Calculated properties

1. InGaAl4N6 (Cm), neutral Al vacancy (site 3 of 4), 24-atom cell, from the pure elements: DFT-PBEsol formation energy 9.29 eV
2. Si₃Ge₃N₈ (R3), neutral Ge vacancy defect (VGe), 28-atom cell, from the pure elements: DFT-PBEsol formation energy 8.50 eV